{"compound": "K2Cd3SnP4(51-1) surface", "space_group": "Cm", "method": "DFT (r2SCAN)", "surface energy σ [J/m^2]": 0.46}
{"compound": "trigonal Te(02-21) surface", "method": "r2SCAN+rVV10", "surface energy σ [J/m^2]": 0.29}
{"compound": "SrCa3O4", "space_group": "Pm-3m", "system": "(310) surface", "method": "DFT (r2SCAN)", "surface energy σ [J/m^2]": 0.97}
{"compound": "CsDyZnTe3(041) surface", "space_group": "Cmcm", "method": "r2SCAN+rVV10", "surface energy σ [J/m^2]": 0.41}
{"compound": "TmTe5(041) surface", "space_group": "Cmcm", "method": "r2SCAN+rVV10", "surface energy σ [J/m^2]": 0.21}
{"compound": "Y4NiS3", "space_group": "R-3m", "system": "(01-18) surface", "method": "DFT (r2SCAN)", "surface energy σ [J/m^2]": 0.79}
{"compound": "SbSe2(11-22) surface", "space_group": "P-3m1", "method": "r2SCAN+rVV10", "surface energy σ [J/m^2]": 0.32}
{"compound": "stannite-type Ag2ZnGeS4(102) surface", "method": "r2SCAN+rVV10", "surface energy σ [J/m^2]": 0.59}
{"compound": "Ca2Pd3Sb4(001) surface", "space_group": "I4/mmm", "method": "DFT (r2SCAN)", "surface energy σ [J/m^2]": 0.46}
{"compound": "TiTa6W5(106) surface", "space_group": "Amm2", "method": "DFT (r2SCAN)", "surface energy σ [J/m^2]": 2.87}
{"compound": "LiCu2Si", "space_group": "Fm-3m", "system": "(331) surface", "method": "DFT (r2SCAN)", "remark": "perhaps lowered by a distortion", "surface energy σ [J/m^2]": 1.10}
{"compound": "Y2Ge(10-10) surface", "space_group": "P-62m", "method": "DFT (r2SCAN)", "surface energy σ [J/m^2]": 1.08}